According to rev-vdW-DF2, SiH3SiH2SiH2(ads) on Si-terminated t-MoSi2(112) (O precoverage = 12.1 nm⁻²) (surface cell area 1.24 nm²) (remark: the surface itself rearranges; the layer has a lower arrangement that the search missed; may include a further rebuilding of the surface) has a net Bader charge on the adsorbate of 0.06 e, a work function change on adsorption of -0.55 eV and a highest harmonic wavenumber of the adsorbate of 2193 cm-1.

According to r2SCAN-D4//ωB97X-D3(BJ), the gas-phase reaction e + CF2Cl → CF2 + Cl⁺ + 2e (remark: not checked against measurements) has a thermochemical threshold energy at 0 K of 15.49 eV.

At the HSE06+rVV10 on r2SCAN+rVV10 geometries level, single Mn atom on free-standing monolayer 1H-MoTe2 with one Te of the top layer substituted by O (remark: not checked against measurements; assumes that the spin changes freely) shows a barrier to pass through the sheet from where it lands (from above) of 1.72 eV, a barrier to pass through the sheet from where it lands (from below) of 0.93 eV and a barrier to pass through the sheet from its deepest site of 1.49 eV.

According to HISS, interstitial O in amorphous In-Ga-Zn oxide (In:Ga:Zn = 3:1:1) (at a site where it rests at charge 0 as a peroxide ion, with O bonded to Ga at 1.89 Å, In at 2.23 Å, and O bonded to Zn at 2.03 Å, In at 2.24 Å, Fermi level at the conduction band minimum, against ½O2) (remark: a learned potential made the glass; not checked against measurements, and a related check on crystals missed; a single hole may be bound too weakly; one site in one model) has a formation energy (charge -1) of 0.33 eV.

According to detailed balance with unit sticking on r2SCAN+rVV10//rev-vdW-DF2, CH3CH(CH3)NC(CH3)NC(CH3)CH3 adsorbed on Cu(111) (remark: the same calculation in rev-vdW-DF2 missed its lab check on binding energies) has a log10 of the desorption rate constant in s⁻¹ (200 °C) of 3.9, a log10 of the desorption rate constant in s⁻¹ (300 °C) of 6.7 and a log10 of the desorption rate constant in s⁻¹ (400 °C) of 8.6.

According to transition-state theory on rev-vdW-DF2//r2SCAN+rVV10, the reaction O-H* + HfCp(NMe2)3 → O-Hf(C5H5)(NMe2)2* + HNMe2 (HfCp(NMe2)3 = (cyclopentadienyl)tris(dimethylamido)hafnium) at a full inhibitor layer of acetic acid (bound by AcOH + OH* → C2H3O2* + H2O; 3.4 per nm²) on amorphous SiO2 surface bearing 4.1 OH groups per nm² (1.45 nm² surface unit cell, gas-phase pressure of 10 Pa) (remark: not checked against measurements; an unconfirmed saddle; one patch of a glass that a learned potential made; the slab has a lower form; with estimated vibrations) has a Arrhenius activation energy of the reaction from the adsorbed state (250 °C) of 0.88 eV, a log10 of the rate constant of the reaction from the adsorbed state in s⁻¹ (250 °C) of 1.7, a log10 of the reverse rate constant in s⁻¹ (250 °C) of 12.5 and a log10 of the reaction probability per collision (250 °C) of -11.8.

According to optB88-vdW//rev-vdW-DF2, CH3CH2CHC* → CH3CHCHC* + H* on Al/Ni-terminated NiAl(110) (remark: the same calculation in rev-vdW-DF2 missed its lab check) has an activation barrier from the adsorbed reactant of 1.15 eV.

According to r2SCAN+rVV10//rev-vdW-DF2, the reaction Ir(MeCp)(chd)* → Ir(cyclo[C(CH2)CHCHCHCH])(chd)* + H* on Ir(111) (chd: 1,3-cyclohexadiene) (remark: this method puts whole depositions too far uphill) has a reaction energy (each species adsorbed separately) of -3.10 eV.

At the ωB97M-V without VV10//ωB97X-D3(BJ) level, gaseous Hf(NEt2)2 (name: bis(diethylamido)hafnium) shows a dipole moment of 1.18 D.

At the ωB97X-D3(BJ) level, gaseous Ru(allyl)2(cod) (name: bis(allyl)(1,5-cyclooctadiene)ruthenium) shows a zero-point energy of 9.036 eV.

At the HISS level, a H_i center in 4H-silicon carbide (M_tot = 0 μ_B at q = +1, M_tot = 1 μ_B at q = 0) (remark: one charge is never the lowest (negative U); one vibration describes it poorly; from an extrapolated curve; such values missed their lab check) shows a Huang Rhys factor (charge 0, from the geometry of charge +1) of 21.

At the RPBE//rev-vdW-DF2 level, the reaction Al(CH3CH(CH2)CH3)2(Cp)* → Al(CH3CH(CH2)CH3)2* + (Cp)* on Al-terminated RuAl(100) (remark: this method puts whole depositions too far uphill) shows a reaction energy (each species adsorbed separately) of -0.23 eV.